Computed values

[GGA-PBEsol] LiTbCu2P2 (space group C2/m, No. 12), Cd(Li) center, 1/4 substitution: DOS within ~0.4 eV of E_F = 1.057 states/eV per atom, spin polarization around the Fermi energy = -88.35 %, net magnetic moment of the simulation cell (spin only) = 23.3 μB, maximum site-projected spin moment = 5.799 μB
[r²SCAN] Y5Ni2As (space group Fmmm, No. 69), v(Y)^0 center (3-fold site), calculated in a cell of 32 atoms: DOS within ~0.4 eV of E_F = 0.800 states/eV per atom
[r²SCAN+rVV10] cubic perovskite BaMoO3 (space group Pm-3m, No. 221), Cd(Mo) center, 1/8 substitution: DOS within ~0.4 eV of E_F = 0.356 states/eV per atom
[r²SCAN] Mg2Rh5CoB2 (space group P4/mbm, No. 127), v(Mg)^0 center, calculated in a cell of 40 atoms: DOS within ~0.4 eV of E_F = 0.436 states/eV per atom, spin polarization around the Fermi energy = -21.96 %, net magnetic moment of the simulation cell (spin only) = 12.83 μB, maximum site-projected spin moment = 2.350 μB
[HSEsol] La2Zn4InGa3 (space group P-4m2, No. 115), N(i)^0 center, calculated in a cell of 30 atoms: DOS within ~0.4 eV of E_F = 0.249 states/eV per atom
[HISS] Ta2WCN2 (space group P1), S substituting for N (site 2 of 2), 1 in 12: DOS within ~0.4 eV of E_F = 0.137 states/eV per atom
[r²SCAN-L] MgTiIrRh (space group F-43m), Pt substituting for Rh, 1 in 8: DOS within ~0.4 eV of E_F = 0.416 states/eV per atom
[HSE06] SrPt4ZnSb (space group P-1, No. 2), Pt(i)^0 center, calculated in a cell of 42 atoms: DOS within ~0.4 eV of E_F = 0.234 states/eV per atom
[SCAN+rVV10] BeAg2SnTe4 (space group I-42m, No. 121), Pb(Ag) center, 1/8 substitution (remark: doubtful: the average over energy may be far from the value at the Fermi level itself, and can even change the other way): DOS within ~0.4 eV of E_F = 0.254 states/eV per atom
[N12] FeAl3Si2 (space group Pbcn, No. 60), Zn(Fe) center, 25% Zn-doped: DOS within ~0.4 eV of E_F = 0.310 states/eV per atom
[r²SCAN] In3S4 (space group Fd-3m, No. 227): DOS within ~0.4 eV of E_F = 0.329 states/eV per atom
[HISS] NiPdAuZn3 (space group I4/mmm, No. 139): DOS within ~0.4 eV of E_F = 0.242 states/eV per atom, ω_max(Γ) of the simulation cell = 232.9 cm^-1